DFT results

compound & symmetry & system & functional & remark & result \\
\hline
perovskite BaTiO3 with 6 Ti replaced by Hf in a supercell of 8 formula units & - & single SQS, zero stress, space group P4mm & PBEsol & not checked against measurements; its symmetry isn't settled & softest optical mode frequency at Γ (40 atoms per cell, LO-TO splitting not included) 8 cm-1; highest long-wavelength optical phonon frequency (40-atom cell, no longitudinal-transverse splitting) 843 cm-1 \\
amorphous HfO2 with 6.7 OH per nm² & - & tetrakis(dimethylamido)hafnium adsorbed on a full inhibitor layer of ethanol (bound by EtOH + OH* → C2H5O* + H2O; 5.9 per nm²), 1.19 nm² cell, gas at 10 Pa & transition-state theory on r²SCAN+rVV10 & not checked against measurements; one patch of a glass that a learned potential made; with estimated vibrations & lg θ_eq for molecular adsorption at 250 °C, with no reactions considered -8.0 \\
hydroxyl-bearing (111) face of In2O3 (bixbyite structure) with 3.4 OH per nm² in bridging sites & - & band of the O-H stretch of OH bonded to two In (one mode per cell) at the reacting site before the step O-H* + MoO2Cl2 → O-MoO2Cl* + HCl, slab model with a cell area of 1.8 nm² & r²SCAN+rVV10 & such values missed their lab check in r2SCAN+rVV10 & harmonic frequency 3801 cm-1; anharmonic vibrational frequency in the Morse approximation 3614 cm-1; harmonic band position after H → D exchange 2768 cm-1 \\
amorphous SiO2 film surface with an areal OH density of 4.1/nm² & - & trichloro(cyclopentadienyl)hafnium adsorbed on a full inhibitor layer of bis(dimethylamino)dimethylsilane (bound by SiMe2(NMe2)2 + H* → SiC4H12N* + C2H7N; 2.1 per nm²), 1.45 nm² periodic slab model & transition-state theory on rev-vdW-DF2//r²SCAN+rVV10 & not checked against measurements; one patch of a glass that a learned potential made; the slab has a lower form; with estimated vibrations & Arrhenius activation energy for molecular desorption (250 °C) 0.60 eV; log10 of the molecular desorption rate constant in s⁻¹ at 150 °C 10.6; log10 of the molecular desorption rate constant in s⁻¹ at 250 °C 12.0; log10 of the molecular desorption rate constant in s⁻¹ at 350 °C 12.9 \\
the gas-phase dissociative ionization e⁻ + GeHBr3 → GeBr3⁺ + H + 2 e⁻ & - & - & PBE0-D3(BJ)//ωB97X-D3(BJ) & not checked against measurements & thermochemical threshold E_th(0 K) 11.13 eV \\
Cu & Fm-3m & B substitutional & r2SCAN & not checked against measurements & relative formation energy of B (most stable site = 0) 0.17 eV \\
electron-induced loss of a singly charged hydrogen cation from gas-phase AcOH leaving neutral CH2C(O)OH and 2 free electrons & - & parent molecule: acetic acid & r²SCAN-D4//ωB97X-D3(BJ) & - & thermochemical threshold E_th(0 K) 17.57 eV \\
GaCl3 on Si(100)-(2×1) where every dimer carries one OH on one atom and one H on the other, the OH always on the same side of the row & - & non-dissociative adsorption, θ = 0.85 nm⁻² & r²SCAN+rVV10 & - & slab deformation energy 0.30 eV; energy cost of distorting the adsorbate from its free geometry to its adsorbed geometry 0.36 eV; adsorbate-slab interaction energy, excluding deformation energies -2.20 eV; nonlocal correlation contribution to the adsorption energy (dispersion) -0.33 eV; ΔZPVE upon adsorption 0.02 eV; highest adsorbate harmonic frequency 434 cm-1 \\
Rh in place of one Al atom in the top plane of the Al-terminated θ-CuAl2(001) surface & - & Rh relaxes off the site & RPBE on rescaled rev-vdW-DF2 geometries & the same calculation in rev-vdW-DF2 missed its lab check on pure metals & energy to replace one aluminum atom with rhodium using the elemental solids as reservoirs -0.88 eV; E_segr from a like site at 4.7 Å depth to this site (negative if exothermic) 0.00 eV \\
single Se atom on a freestanding h-BN monolayer with one N vacancy & - & the relaxed defect's two sides differ, and one is called the upper & r²SCAN+rVV10 & r2SCAN+rVV10 missed the one such barrier measured; only between two bound sites, not for getting free; leaving the opening costs more & barrier to pass through the sheet from where it lands (from above) 3.34 eV; barrier to pass through the sheet from where it lands (from below) 3.34 eV \\
SiO2-covered Si(001) (model #3) & - & Si dangling bond (backed by three Si) (charge 0; spin moment 1 μB; 0.9 Å into the Si from the interface; nearest its centre are Si at 0.0 Å, Si at 2.3 Å and Si at 2.4 Å) in a stack & PBEsol on HSE06 geometries & atoms' shifts narrowly missed their lab check; one small model of the interface & defect-induced initial-state ΔE_B(Si 2p) for one atom at a distance of 0.0 Å from the defect center 0.26 eV; defect-induced initial-state ΔE_B(Si 2p) for one atom at a distance of 2.3 Å from the defect center 0.05 eV; initial-state Si 2p core-electron binding energy shift (ΔCEBE) induced by the defect on one atom lying 2.4 Å from its centre, the lower in value of 2 classes at that radius 0.01 eV; defect-induced Si 2p core-level binding energy shift (initial-state approximation, single atom at 2.4 Å from the defect centre, higher-valued of 2 groups there) 0.08 eV; defect-induced initial-state ΔE_B(O 1s) for one atom at a distance of 3.3 Å from the defect center 0.01 eV; defect-induced initial-state ΔE_B(O 1s) for one atom at a distance of 3.4 Å from the defect center 0.01 eV \\
gas-phase dissociative ionization e⁻ + RhMe2 → RhMe⁺ + CH3 + 2 e⁻ & - & - & ωB97M-V//ωB97X-D3(BJ) & not checked against measurements & thermochemical threshold E_th(0 K) 10.00 eV \\